At the r²SCAN level, TiSr3Ge2O9 (space group P-3m1) shows an average volume of strontium atoms by Bader partitioning of 14.8 Å3, an average volume of titanium atoms by Bader partitioning of 6.7 Å3, an average volume of germanium atoms by Bader partitioning of 5.9 Å3 and an average volume of oxygen atoms by Bader partitioning of 11.8 Å3. According to r²SCAN+rVV10, BaP3 (space group P21/c) has an average volume of barium atoms by Bader partitioning of 26.8 Å3 and an average volume of phosphorus atoms by Bader partitioning of 24.3 Å3. At the r²SCAN level, AuCu6Pd12 (space group R-3) shows an average volume of palladium atoms by Bader partitioning of 15.2 Å3, an average volume of copper atoms by Bader partitioning of 11.4 Å3 and an average volume of gold atoms by Bader partitioning of 16.6 Å3. According to r²SCAN+rVV10, RuKP (space group P4/nmm) has an average volume of potassium atoms by Bader partitioning of 29.3 Å3, an average volume of ruthenium atoms by Bader partitioning of 17.3 Å3 and an average volume of phosphorus atoms by Bader partitioning of 34.6 Å3. According to r²SCAN, In4Mg (space group C2) has an average volume of magnesium atoms by Bader partitioning of 8.1 Å3 and an average volume of indium atoms by Bader partitioning of 30.4 Å3. According to r²SCAN+rVV10, SnTeSe4 (space group P2/m) has an average volume of tin atoms by Bader partitioning of 17.0 Å3, an average volume of tellurium atoms by Bader partitioning of 21.8 Å3 and an average volume of selenium atoms by Bader partitioning of 31.2 Å3. At the r²SCAN+U level, MoZrScO6 (space group P42nm) shows an average volume of scandium atoms by Bader partitioning of 8.4 Å3, an average volume of zirconium atoms by Bader partitioning of 10.1 Å3, an average volume of molybdenum atoms by Bader partitioning of 9.5 Å3 and an average volume of oxygen atoms by Bader partitioning of 13.4 Å3. According to r²SCAN, IrPSe (space group Pbca) has an average volume of iridium atoms by Bader partitioning of 17.4 Å3, an average volume of phosphorus atoms by Bader partitioning of 14.3 Å3 and an average volume of selenium atoms by Bader partitioning of 18.9 Å3. According to r²SCAN, wurtzite-derived MoZn3N4 has an average volume of zinc atoms by Bader partitioning of 10.6 Å3, an average volume of molybdenum atoms by Bader partitioning of 11.2 Å3 and an average volume of nitrogen atoms by Bader partitioning of 13.4 Å3. According to r²SCAN, YDy3Li4S8 (space group R-3m) has an average volume of lithium atoms by Bader partitioning of 3.9 Å3, an average volume of dysprosium atoms by Bader partitioning of 15.3 Å3, an average volume of yttrium atoms by Bader partitioning of 14.1 Å3 and an average volume of sulfur atoms by Bader partitioning of 31.3 Å3. At the r²SCAN+rVV10 level, C2H10Cl4CuN2 (space group P21/c) shows an average volume of nitrogen atoms by Bader partitioning of 12.4 Å3, an average volume of hydrogen atoms by Bader partitioning of 4.0 Å3, an average volume of copper atoms by Bader partitioning of 10.8 Å3, an average volume of carbon atoms by Bader partitioning of 8.4 Å3 and an average volume of chlorine atoms by Bader partitioning of 28.4 Å3. According to r²SCAN, Y4La2Ge3O2 (space group I4/mmm) has an average volume of lanthanum atoms by Bader partitioning of 26.3 Å3, an average volume of yttrium atoms by Bader partitioning of 15.7 Å3, an average volume of germanium atoms by Bader partitioning of 37.5 Å3 and an average volume of oxygen atoms by Bader partitioning of 14.3 Å3. According to r²SCAN, YKP2S7 (space group P21/c) has an average volume of potassium atoms by Bader partitioning of 22.7 Å3, an average volume of yttrium atoms by Bader partitioning of 14.8 Å3, an average volume of phosphorus atoms by Bader partitioning of 10.0 Å3 and an average volume of sulfur atoms by Bader partitioning of 30.1 Å3. At the r²SCAN+U level, MgNiTiP3O12 (space group R3c) shows an average volume of magnesium atoms by Bader partitioning of 5.2 Å3, an average volume of nickel atoms by Bader partitioning of 7.8 Å3, an average volume of titanium atoms by Bader partitioning of 6.8 Å3, an average volume of phosphorus atoms by Bader partitioning of 2.8 Å3 and an average volume of oxygen atoms by Bader partitioning of 15.2 Å3. At the r²SCAN+rVV10 level, PuTl2Se3 (space group C2/m) shows an average volume of thallium atoms by Bader partitioning of 30.5 Å3, an average volume of plutonium atoms by Bader partitioning of 20.6 Å3 and an average volume of selenium atoms by Bader partitioning of 32.4 Å3. At the r²SCAN+rVV10 level, Au2PoS (space group Cm) shows an average volume of gold atoms by Bader partitioning of 24.3 Å3, an average volume of polonium atoms by Bader partitioning of 27.8 Å3 and an average volume of sulfur atoms by Bader partitioning of 21.3 Å3. According to r²SCAN, FeGe2 (space group Fm-3m) has an average volume of iron atoms by Bader partitioning of 12.4 Å3 and an average volume of germanium atoms by Bader partitioning of 18.0 Å3. According to r²SCAN, ZnY2O4 (space group Fd-3m) has an average volume of yttrium atoms by Bader partitioning of 12.1 Å3, an average volume of zinc atoms by Bader partitioning of 12.6 Å3 and an average volume of oxygen atoms by Bader partitioning of 15.6 Å3. According to r²SCAN+rVV10, Sn6Se5S (space group C2/m) has an average volume of tin atoms by Bader partitioning of 23.3 Å3, an average volume of selenium atoms by Bader partitioning of 29.9 Å3 and an average volume of sulfur atoms by Bader partitioning of 27.1 Å3. At the r²SCAN level, PtSrGe2Si (space group I4mm) shows an average volume of strontium atoms by Bader partitioning of 17.8 Å3, an average volume of platinum atoms by Bader partitioning of 25.4 Å3, an average volume of germanium atoms by Bader partitioning of 18.8 Å3 and an average volume of silicon atoms by Bader partitioning of 18.3 Å3. At the r²SCAN level, hilgardite-type Pb2B5O9I shows an average volume of lead atoms by Bader partitioning of 22.5 Å3, an average volume of boron atoms by Bader partitioning of 1.3 Å3, an average volume of oxygen atoms by Bader partitioning of 14.0 Å3 and an average volume of iodine atoms by Bader partitioning of 41.3 Å3. At the r²SCAN level, NiLaSb (space group F-43m) shows an average volume of lanthanum atoms by Bader partitioning of 22.1 Å3, an average volume of nickel atoms by Bader partitioning of 17.1 Å3 and an average volume of antimony atoms by Bader partitioning of 32.8 Å3. According to r²SCAN, Sn2Mg2La (space group I4/mmm) has an average volume of lanthanum atoms by Bader partitioning of 26.8 Å3, an average volume of magnesium atoms by Bader partitioning of 7.8 Å3 and an average volume of tin atoms by Bader partitioning of 45.6 Å3. At the r²SCAN level, In2Au4CaBa (space group R-3m) shows an average volume of barium atoms by Bader partitioning of 27.8 Å3, an average volume of calcium atoms by Bader partitioning of 13.5 Å3, an average volume of gold atoms by Bader partitioning of 28.8 Å3 and an average volume of indium atoms by Bader partitioning of 21.9 Å3.